First-principles data

formula & space group & system & functional & remark & result \\
\hline
OH-terminated amorphous SiO2 (4.1 OH nm⁻²) & - & surface O atom (bonded to Si, and to Si of the adsorbate; 0.4 Å below the adsorbate-free surface's top heavy atom) beside the adsorbed product of the step O-H* + SiH2(NHtBu)2 → O-SiH2(NHtBu)* + tBuNH2, coverage = 0.69/nm2 & r2SCAN on r2SCAN+rVV10 geometries & one small patch, and a learned potential made the glass; the surface is metastable, as it has a lower form; the product may have lower forms & Bader charge of O (ground state) -1.63 e; Bader charge of O (with the core hole, counting its charge) -0.90 e \\
α-alumina & - & Au incorporated on the Al sublattice (AuAl), defect charge of -2 & DFT (r2SCAN) & - & Bader charge of O (mean over 3 atoms 2.1 Å from the defect's centre) -1.54 e; Bader charge of O (mean over 3 atoms 2.7 Å from the defect's centre) -1.64 e; Bader charge of O (mean over 3 atoms 2.9 Å from the defect's centre) -1.68 e; Bader charge of Al (mean over 3 atoms 2.9 Å from the defect's centre) 2.51 e; Bader charge of Al (mean over 3 atoms 3.0 Å from the defect's centre) 2.51 e; Bader charge of Al (one atom 3.2 Å from the defect's centre) 2.52 e \\
hydroxylated (-111) surface of monoclinic ZrO2 with 4.5 bridging OH groups per nm² & - & surface O atom (bonded to 3 Zr, and to C of the adsorbate; 0.9 Å below the adsorbate-free surface's top heavy atom) beside intact adsorbed HCOOH, coverage = 0.75/nm2 & r2SCAN on r2SCAN+rVV10 geometries & at best metastable, as a reacted form is lower; a bond of the surface opens & Bader charge of O (ground state) -1.28 e; Bader charge of O (with the core hole, counting its charge) -0.77 e \\
pristine (001) facet of m-HfO2 & - & O atom (bonded to C, and to Hf of the surface; accepting an H bond from O) of intact adsorbed acetylacetone (enol), coverage = 0.95/nm2 & r2SCAN on r2SCAN+rVV10 geometries & the surface is metastable, as it has a lower form; at best metastable, as a reacted form is lower; a bond of the surface opens & Bader charge of O (ground state) -1.27 e; Bader charge of O (with the core hole, counting its charge) -0.74 e; adsorbate's gain of Bader electrons with the core hole (which overstates the charge transfer) 0.25 \\
clean NiSi(010) surface (indexed in Pnma with b as the shortest axis) & - & O atom (bonded to O, and to Si of the surface; one of 2 alike) of intact adsorbed O3, coverage = 0.89/nm2 & r2SCAN on r2SCAN+rVV10 geometries & the thin slab distorts; the surface is metastable, as it has a lower form; at best metastable, as a reacted form is lower & Bader charge of O (ground state) -0.81 e; Bader charge of O (with the core hole, counting its charge) -0.56 e; adsorbate's gain of Bader electrons with the core hole (which overstates the charge transfer) 0.69; range of the initial-state O 1s shifts over the like atoms (highest less lowest) 0.10 eV \\
GaN(0001) with its top Ga layer fully capped by OH and H2O in a 3:1 ratio & - & surface O atom (bonded to H and Ga; accepting an H bond from O; 0.1 Å below the adsorbate-free surface's top heavy atom) beside the adsorbed product of the step O-H* + HfCl4 → O-HfCl3* + HCl, coverage = 0.95/nm2 & r2SCAN on r2SCAN+rVV10 geometries & the slab has an unscreened polarization field; the surface is metastable, as it has a lower form; the product may have lower forms & Bader charge of O (ground state) -1.28 e; Bader charge of O (with the core hole, counting its charge) -0.79 e \\
OH-terminated amorphous InGaZnO4 (6.9 OH nm⁻²) & - & surface O atom (bonded to H and Ga, and to Ta of the adsorbate; 0.3 Å below the adsorbate-free surface's top heavy atom) beside the adsorbed product of the step O-TaCl4* + H2O → O-TaCl3(OH)* + HCl (earlier: TaCl5 binds at O-H and loses Cl as HCl), coverage = 0.86/nm2 & r2SCAN on r2SCAN+rVV10 geometries & one small patch, and a learned potential made the glass; the surface is metastable, as it has a lower form; the product may have lower forms & Bader charge of O (ground state) -1.30 e; Bader charge of O (with the core hole, counting its charge) -0.99 e \\
β-Si3N4 & P63/m & interstitial O next to interstitial O, charge 0, on the N site with 3 Si at 1.73 to 1.74 Å, atom: O with 2 Si at 1.58 to 1.83 Å, part of the defect & DFT (r2SCAN) & - & Bader charge of O (ground state) -1.60 e \\
beta-Ga2O3 & C2/m & N on O's site next to interstitial H, charge 0, on the O site with 3 Ga at 1.84 to 1.94 Å & DFT (r2SCAN) & - & Bader charge of O (one atom 3.1 Å from the defect's centre) -1.30 e; Bader charge of O (mean over 2 atoms 3.2 Å from the defect's centre) -1.30 e; Bader charge of O (one atom 3.6 Å from the defect's centre) -1.30 e \\
hydroxylated wurtzite ZnO(0001), with 5.6 bridging OH per nm² & - & surface O atom (bonded to Zn, and to Mo of the adsorbate; 0.6 Å above the adsorbate-free surface's top heavy atom) beside the adsorbed product of the step O-H* + MoO2Cl2 → O-MoO2Cl* + HCl, coverage 0.92 per nm² & r2SCAN on r2SCAN+rVV10 geometries & the slab has an unscreened polarization field; the product may have lower forms & Bader charge of O (ground state) -1.02 e; Bader charge of O (with the core hole, counting its charge) -0.67 e \\
anatase titanium dioxide & I41/amd & vanadium incorporated on the Ti sublattice, defect charge of +1 & DFT (r2SCAN) & - & Bader charge of O (mean over 2 atoms 4.2 Å from the defect's centre) -1.16 e \\
monoclinic HfO2(010) between W(110) electrodes & - & O atom (bonded to 4 Hf at 2.10 to 2.35 Å; 3.9 Å into the monoclinic HfO2(010) from the electrode's outer plane) in a stack & DFT (r2SCAN) & one small model of the interface & Bader charge of O (ground state) -1.38 e; gain of electrons on the atom with a core hole (in the bands within about 1 eV of the Fermi level) -0.01 \\